compound  symmetry  case  method  remark  result
TaBaO3  Pm-3m  -2% equibiaxial strain in (111)  MACE-MPA-0 (machine-learned potential)  -  total energy per atom referenced to zero strain 8.559 meV per atom; mean in-plane stress (negative in compression) -5.011 GPa
Ge2SnSiN4  I-4  -  r2SCAN+SOC  doubtful: it includes the strain energy of another functional's geometry  E_form 0.3 eV atom⁻¹
Li2AsTaO6  R3  -  DFT-LDA  doubtful  harmonic average of the effective mass of holes over crystal directions 4.149 m0
AlGaO3  R-3  -1.6% equibiaxial strain in (0001)  DFT (PBE)  -  total energy per atom referenced to zero strain 7.546 meV per atom; mean in-plane stress (negative in compression) -8.207 GPa